First-principles data

Within r²SCAN, In at the Al position (In_{Al}) in orthorhombic AlLa5Pd2 in Fmmm, No. 69 (1 out of 4) is found to have a ΔE_sub of -0.6 eV.